We ran DFT-PBEsol on tetragonal Cs2FeBrF6 [No. 139] (-2.4% uniaxial deformation along [110]) and found that its magnetic moment per atom is 0.50 μB per atom.
When tetragonal Ta4CoW5 [No. 123] is calculated with r2SCAN+rVV10, the magnetic moment per atom is 0.20 μB per atom.
We ran DFT (LDA) on orthorhombic FeAg2 [No. 62] (lattice parameters set to FePd2 values) and found that its magnetic moment per atom is 0.86 μB per atom.
When CrCo2Ge [P4/mmm] is calculated with PBEsol+SOC, the magnetic moment per atom is 1.00 μB per atom.
We ran DFT-PBEsol on tetragonal BaSmFe2O5 [No. 123] and found that its magnetic moment per atom is 1.31 μB per atom.
We ran DFT-PBEsol on Fe3In [P63/mmc] (spins up-up-down) and found that its magnetic moment per atom is 0.32 μB per atom.
When rhombohedral PdCo2RhO6 [No. 146] (R3 atomic arrangement with 75% mixed pairs) is calculated with DFT-PBEsol, the magnetic moment per atom is 0.09 μB per atom.
When FePd2Zn [I4/mmm] (spins 90° spiral) is calculated with rVV10, the magnetic moment per atom is 0.00 μB per atom.
When Fe3Al [I4/mmm] (-3% biaxial strain in the (001) plane, other dimensions held) is calculated with OFR2, the magnetic moment per atom is 1.44 μB per atom. Experiment gives unstrained Fe3Al (Fm-3m) a saturation moment per atom of 1.3 μB.
We ran WC on rhombohedral Fe3CoSi4 [No. 146] (+3.6% biaxial strain parallel to (0001)) and found that its magnetic moment per atom is 0.29 μB per atom.
We ran EV93 on rhombohedral Ti2CoAl2 [No. 160] and found that its magnetic moment per atom is 0.10 μB per atom.
When cubic DyAgCu4 [No. 216] (-2% biaxial strain parallel to (111)) is calculated with PBEsol+SOC, the magnetic moment per atom is 0.80 μB per atom. In experiments on unstrained DyAgCu4 (AuBe5 type, F-43m), the saturation moment per atom is 1.47 μB (polycrystal, 4.2 K, extrapolated to infinite field, Faraday magnetization).
We ran DFT-PBEsol on tetragonal CaMn2As2 [No. 129] (remark: not the ground state) and found that its magnetic moment per atom is 1.21 μB per atom.
We ran DFT (LDA) on trigonal IrCo2 [No. 164] (+0.8% biaxial strain parallel to (0001)) and found that its magnetic moment per atom is 0.00 μB per atom.
We ran DFT-r2SCAN on FeCoPd2 [Pmmm] and found that its magnetic moment per atom is 1.46 μB per atom.
We ran DFT (LDA) on BaYCrNiO5 [P4mm] and found that its magnetic moment per atom is 0.29 μB per atom.
When Mn4Co5 [I4/mmm] is calculated with DFT-r2SCAN, the magnetic moment per atom is 2.53 μB per atom.
We ran DFT (LDA) on trigonal BaScRhO6 [No. 149] and found that its magnetic moment per atom is 0.00 μB per atom.
When CoPd2 [I4/mmm] is calculated with WC, the magnetic moment per atom is 0.88 μB per atom.
When rhombohedral CsGdS2 [No. 166] is calculated with DFT-HSE06, the magnetic moment per atom is 1.75 μB per atom.
When tetragonal K3NiO2 [No. 136] (-2% biaxial strain parallel to (110)) is calculated with DFT-PBEsol, the magnetic moment per atom is 0.17 μB per atom.
When monoclinic Mg2Cr2O7 [No. 12] (collinear up-up-down state) is calculated with BLYP+U, the magnetic moment per atom is 0.06 μB per atom.
When V2MoSeTe5 [Cm] is calculated with vdW-DF-cx, the magnetic moment per atom is 0.17 μB per atom.
When MnGa4 [Im-3m] (+1% biaxial strain in the (110) plane) is calculated with MVS (remark: not the ground state), the magnetic moment per atom is 0.17 μB per atom.